DFT results

GaCl3 on clean amorphous InGaZnO4, intact molecule, surface coverage 0.86 nm^-2; RPBE-D3//r2SCAN+rVV10 (remark: not checked against measurements; partly dissociated, with a bond stretched by over 18%; one small patch, and a learned potential made the glass; counts from the monomer, though the vapour can be largely dimers); electronic adsorption energy ΔE_ads, exothermic negative: -2.36 eV
dissociative (e,2e) ionization of gas-phase Zn(SiCl3)Cl to SiCl3⁺ and neutral ZnCl; ωB97M-V//ωB97X-D3(BJ) (remark: not checked against measurements); thermochemical onset at 0 K: 10.87 eV
clean In2O3(111) surface of the bixbyite phase, reaction InCl3(py)* + 3 H* (on O) → In vacancy holding 3 H + InCl3(py)(g) (py = pyridine) at a top In atom (originally bonded to 5 O), 1.78 nm² surface cell; HSE06-D3(BJ)//r2SCAN+rVV10 (remark: not checked against measurements; a state may be metastable; the last uptake includes an O atom's return to its site); E_des of the etch product: 2.82 eV
cubic Rh (Fm-3m), cobalt diffusing by the vacancy mechanism, on the Rh sublattice, in a pair with one Rh vacancy; PBEsol on r2SCAN geometries (remark: not checked against measurements); migration barrier in all three dimensions: 1.78 eV; energy of the highest solute–vacancy exchange transition state above the lowest-energy solute–vacancy pair: 1.42 eV; binding energy of the solute–vacancy pair (positive values mean binding): 0.03 eV
4H-SiC (P63mc) with P on 2.78% of the Si sites (1.3×10²¹ cm⁻³), periodic array of neutral dopants, site beside 4 C (quasi-cubic), at the undoped r2SCAN lattice, site symmetry 3m, no spin-orbit coupling; HSE06 on r2SCAN geometries (remark: not checked against measurements; another form is close in energy, and other methods may prefer it); M_rms·V_cell for dopant scattering of electrons (q = 0.79 Å⁻¹, states 0.40 eV from E_c): 24 eV Å³
adsorbed CH3CH(CH3)CH3 on the Ru/Si-terminated (110) surface of CsCl-type RuSi; rev-vdW-DF2; intra-adsorbate C–C bond length: 1.52 Å; d_C–H of the adsorbed species: 1.14 Å
near-interface N dangling bond back-bonded to two Si for Si4O5N2 on Si(001), 3.7 Å into the amorphous Si4O5N2 from interface 2, total charge 0, reaction: N-H + H′2 → N-H′ + HH′; HSE06 (remark: one path at one site in one model; not checked against measurements); ΔE_IS relative to a lone neutral passivated DB and H2 gas: 0.01 eV; energy at the top of the reaction barrier, taking the isolated uncharged passivated site plus H2 in vacuum as zero: 3.36 eV; product-state energy referenced to the isolated neutral passivated defect and gaseous H2: 0.17 eV
NiCl2(10-14), reaction NiBr2* → Ni vacancy + NiBr2(g) at a top Ni atom (originally bonded to 5 Cl), 1.44 nm² cell; HSE06-D3(BJ)//r2SCAN+rVV10 (remark: not checked against measurements); E_des of the etch product: 3.35 eV
a 6-atom W cluster on a free monolayer of MoS2, with one top S in 16 missing, unreacted with the surface; HSE06+D3(BJ)//r2SCAN+rVV10 (remark: the same calculation in r2SCAN+rVV10 missed its lab check; the flat form isn't level); energy of the heaped or upright form less the flat-lying form: -0.98 eV
amorphous Al2O3 surface bearing 7.2 OH groups per nm², reaction O-H* + MoO2Cl2 → O-MoO2Cl* + HCl at a full inhibitor layer of phenol (bound by phenol + OH* → C6H5O* + H2O; 3.6 per nm²), 1.11 nm² supercell; optB88-vdW//r2SCAN+rVV10 (remark: not checked against measurements; one patch of a glass that a learned potential made; the separated products may be too high; the slab has a lower form); net reaction energy with reactants and products at infinite separation: -0.22 eV
amorphous HfO2 surface bearing 6.7 OH groups per nm², reaction EtI → I* + C2H5* (EtI = iodoethane), supercell area 1.19 nm², p_gas = 10 Pa; transition-state theory on HSE06-D3(BJ)//r2SCAN+rVV10 (remark: r2SCAN+rVV10 missed its lab check on sticking probabilities; one patch of a glass that a learned potential made; the product can fall back, so it assumes a further step that takes 1 s; with estimated vibrations); log10 of the net rate per site in s⁻¹ at 150 °C, ignoring competing reactions: -3.3; log10 of the net rate per site in s⁻¹ at 250 °C, ignoring competing reactions: -2.5; log10 of the net rate per site in s⁻¹ at 350 °C, ignoring competing reactions: -2.0; log10 of the net rate per site in s⁻¹ at 450 °C, ignoring competing reactions: -2.0
reaction CH2NH* → CH2* + NH* on Si-terminated IrSi(011) (axes b < a < c); harmonic transition-state theory on rev-vdW-DF2 (remark: this method missed its lab check on barriers); log₁₀ of the forward rate constant k_f (s⁻¹) at 200 °C: -3.2; log₁₀ of the forward rate constant k_f (s⁻¹) at 300 °C: -0.2; log₁₀ of the forward rate constant k_f (s⁻¹) at 400 °C: 1.9; log10 of the reverse rate constant in s⁻¹ at 300 °C, per site at unit coverages: 3.4; base-10 logarithm of the reactive sticking coefficient at 300 °C: -4.1
stack of α-In2Se3-type In2S3 (fourfold side down), α-In2Se3-type In2S3 (fourfold side down) and α-In2Se3-type In2S3 (fourfold side up) (bottom to top) in AbBcA BcCaB CbAaC stacking, bottom-up stacking notation, uppercase anions; rev-vdW-DF2 (remark: not checked against measurements); a (fixed at the monolayer value): 3.891 Å
a-Si3N4 with 4.3 NH2/nm² and 4.3 NH/nm², Cl atom (bonded to Si; accepting 2 H bonds from N; one of 2 alike) of intact adsorbed SiCl4, adsorbate coverage of 0.86 per nm²; r2SCAN+rVV10 (remark: one small patch, and a learned potential made the glass; the surface is metastable, as it has a lower form; a bond of the surface opens); internuclear distance of the chlorine-silicon bond: 2.37 Å; min. accepted H-bond length (H···A, donor N): 2.38 Å; z coordinate relative to the highest non-hydrogen atom of the slab without adsorbate: -0.1 Å
TaCl3(OH) + Cl channel of gas-phase TaCl4(OH) dissociation; B2GP-PLYP-D3(BJ)//ωB97X-D3(BJ) (remark: not checked against measurements); bond dissociation energy (BDE) at 0 K: 3.91 eV
substitutional N on the O site in amorphous Ga-Zn-O (Ga:Zn = 1:1), charge state -1, nitride ion, bond lengths N–Ga 1.83 Å and N–Zn 1.91, 2.01 and 2.02 Å; r²SCAN (remark: a learned potential made the glass); harmonic frequency of the defect's highest localized mode with the host clamped: 729 1/cm; Bader charge q_Bader of that N: -1.61 e
β-Ga2O3 (C2/m), phosphorus substitutional on oxygen, O site (CN = 3, 2 tetrahedral Ga neighbors), Q = -1, P off-site after relaxation, w/o free-carrier scattering, directional avg.; PBEsol (partly with r2SCAN force constants) + T-matrix and Boltzmann transport (remark: the same calculation in r2SCAN missed its lab check on dopants that give free carriers; the defect's scattering is probably a little low); lattice thermal conductivity at 300 K for a defect concentration of 1 × 10¹⁷ cm⁻³: 17.0 W/m-K; lattice thermal conductivity (LTC) with 1 × 10^18 defects/cm^3 at T = 300 K: 16.9 W/m-K; κ_L at 300 K with 1 × 10¹⁹ defects/cm³: 16.4 W/m-K; phononic thermal conductivity at 300 K with 1 × 10²⁰ defects per cubic centimeter: 13.2 W/m-K; κ_lat(300 K) at a defect concentration of 1×10²¹ cm⁻³: 6.95 W/m-K
amorphous SiO2 of ordinary density, built by bond switching, one CO molecule, at one cell's bottleneck, in a ring of 8 Si and 8 O atoms, centred 2.01 Å from the nearest atom of the undisturbed glass, closest contact C to O 2.48 Å, at the transition state; r2SCAN+rVV10 (remark: the glass is a bond-switching model); harmonic wavenumber ν̃ of the highest-frequency guest mode in a rigid glass matrix: 2150 1/cm; ω_harm of the guest (2nd highest mode, fixed host): 320 1/cm; 3rd highest harmonic frequency of the guest (host atoms fixed): 290 1/cm; 4th highest harmonic frequency from the guest-only partial Hessian: 140 1/cm; 5th highest harmonic frequency from the guest-only partial Hessian: 120 1/cm
gas-phase reaction Pb(OMe)2 → Pb(OMe) + OMe; a collision-limit estimate on r2SCAN-D4//PBE0-D3(BJ) (remark: not checked against measurements); log10 of an upper bound on the high-pressure rate constant in s⁻¹ at 200 °C: -10.1; log10 of an upper bound on the high-pressure rate constant in s⁻¹ at 300 °C: -5.1; log10 of an upper bound on the high-pressure rate constant in s⁻¹ at 400 °C: -1.6
amorphous indium-gallium oxide (1:1 In:Ga), O atom (bonded to 1 In and 2 Ga at 1.87 to 2.02 Å), defect-free quenched configuration #3; r²SCAN (remark: such values missed their lab check; a learned potential made the glass); ¹⁷O NMR quadrupolar coupling parameter C_Q: 5.09 MHz; quadrupolar asymmetry parameter η_Q: 0.57
the reaction Al(CH3)Cl* → AlCl* + CH3* on Mo(321); harmonic transition-state theory on optB88-vdW//rev-vdW-DF2 (remark: the same calculation in rev-vdW-DF2 missed its lab check on barriers); log₁₀ of the forward rate constant k_f (s⁻¹) at 200 °C: 10.3; log₁₀ of the forward rate constant k_f (s⁻¹) at 300 °C: 10.7; log₁₀ of the forward rate constant k_f (s⁻¹) at 400 °C: 11.0; log10 of the reverse rate constant in s⁻¹ at 300 °C, per site at unit coverages: 4.1
SnO2 (P42/mnm) with Mo on 6.25% of the Sn sites (1.7×10²¹ cm⁻³), periodic array of neutral dopants, at the undoped r2SCAN lattice, no spin-orbit coupling; HSE06 on r2SCAN geometries (remark: not checked against measurements; other states lie between the host-like edges); theoretical energy gap between the highest occupied and lowest unoccupied bands of the doped cell on the k-point mesh: 0.850 eV
surface dissociation step SiICH2CHCH2* + * → SiCH2CHCH2* + I* on Co/Si-terminated CoSi(100); harmonic transition-state theory on r2SCAN+rVV10//rev-vdW-DF2 (remark: the same calculation in rev-vdW-DF2 missed its lab check on barriers; the slab's lower magnetic state isn't used); log₁₀ of the forward rate constant k_f (s⁻¹) at 200 °C: 8.3; log₁₀ of the forward rate constant k_f (s⁻¹) at 300 °C: 9.0; log₁₀ of the forward rate constant k_f (s⁻¹) at 400 °C: 9.5; log10 of the reverse rate constant in s⁻¹ at 300 °C, per site at unit coverages: 11.9
P-doped amorphous SiO2 (PSG) with eight Si atoms for every P atom (simulation cell Si32P4O74), reaction P-O + HF → P-F + H-O of one molecule with one P-O bond, one bond selected for low E_TS, r = 1.58 Å, CN(attacked P) = 4 O, CN(leaving O) = 2 P, θ(P–O–P) = 132°; PBE0-D3(BJ) on r2SCAN+rVV10 geometries (remark: barely checked against measurements; the glass is a bond-switching model; other bonds change too; probably about 0.2 eV too low, to judge by coupled cluster on molecules; the highest of 3 saddles; the molecule is no longer intact at the start; the H passes by way of another atom; a higher saddle may lie on the way); activation energy relative to the molecule's lowest-energy state next to the bond: 0.77 eV